NaB3O5 (Cc) by PBEsol, quasi-harmonic to first order → PBEsol coefficient of linear thermal expansion (CLTE) at 300 K, averaged over the three axes 16.4 ppm/K, mean linear CTE (300–1000 K, PBEsol) 18.0 ppm/K, average Grüneisen parameter at 300 K (PBEsol) 0.45
cubic Sc4Pt7Ga6 (Im-3m, #229) by PBEsol, quasi-harmonic to first order → PBEsol coefficient of linear thermal expansion (CLTE) at 300 K, averaged over the three axes 10.2 ppm/K, mean linear CTE (300–1000 K, PBEsol) 10.7 ppm/K, average Grüneisen parameter at 300 K (PBEsol) 2.00, (∂P/∂T)_V at 300 K from PBEsol 4.90 MPa/K
tetragonal La4ThP3S2 (I4/mmm, #139) by PBEsol, quasi-harmonic to first order → PBEsol coefficient of linear thermal expansion (CLTE) at 300 K, averaged over the three axes 7.8 ppm/K, mean linear CTE (300–1000 K, PBEsol) 8.3 ppm/K, average Grüneisen parameter at 300 K (PBEsol) 1.35
rhombohedral CoAl3O6 (R3, #146) by PBEsol, quasi-harmonic to first order → PBEsol coefficient of linear thermal expansion (CLTE) at 300 K, averaged over the three axes 5.6 ppm/K, mean linear CTE (300–1000 K, PBEsol) 7.6 ppm/K, average Grüneisen parameter at 300 K (PBEsol) 1.26
orthorhombic potassium metagallate (KGaO2) (P212121, #19) by PBEsol, quasi-harmonic to first order → PBEsol coefficient of linear thermal expansion (CLTE) at 300 K, averaged over the three axes 17.3 ppm/K, mean linear CTE (300–1000 K, PBEsol) 18.8 ppm/K, average Grüneisen parameter at 300 K (PBEsol) 1.36
tetragonal NaLiS (P4/nmm, #129) by PBEsol, quasi-harmonic to first order → PBEsol coefficient of linear thermal expansion (CLTE) at 300 K, averaged over the three axes 29.3 ppm/K, average Grüneisen parameter at 300 K (PBEsol) 1.47, (∂P/∂T)_V at 300 K from PBEsol 3.10 MPa/K, PBEsol linear CTE along a at 300 K 35.1 ppm/K, axial thermal expansivity in the b direction at 300 K from DFT-PBEsol 35.1 ppm/K, αc (300 K, PBEsol) 17.5 ppm/K
orthorhombic CsWSbO6 (Ima2, #46) by PBEsol, quasi-harmonic to first order → PBEsol coefficient of linear thermal expansion (CLTE) at 300 K, averaged over the three axes 4.7 ppm/K, mean linear CTE (300–1000 K, PBEsol) 5.8 ppm/K, average Grüneisen parameter at 300 K (PBEsol) 0.76
monoclinic Lu2ThS4 (P2/m, #10) by PBEsol, quasi-harmonic to first order → PBEsol coefficient of linear thermal expansion (CLTE) at 300 K, averaged over the three axes 8.2 ppm/K, mean linear CTE (300–1000 K, PBEsol) 8.9 ppm/K, average Grüneisen parameter at 300 K (PBEsol) 1.13
Ni3Al7 (Im-3m) by PBEsol, quasi-harmonic to first order → PBEsol coefficient of linear thermal expansion (CLTE) at 300 K, averaged over the three axes 10.6 ppm/K, mean linear CTE (300–1000 K, PBEsol) 11.7 ppm/K, average Grüneisen parameter at 300 K (PBEsol) 1.49
hexagonal LiSc2CoSi2 (P-62m, #189) by PBEsol, quasi-harmonic to first order → PBEsol coefficient of linear thermal expansion (CLTE) at 300 K, averaged over the three axes 11.2 ppm/K, mean linear CTE (300–1000 K, PBEsol) 12.5 ppm/K, average Grüneisen parameter at 300 K (PBEsol) 1.40, PBEsol linear CTE along a at 300 K 12.7 ppm/K, axial thermal expansivity in the b direction at 300 K from DFT-PBEsol 12.7 ppm/K, αc (300 K, PBEsol) 8.3 ppm/K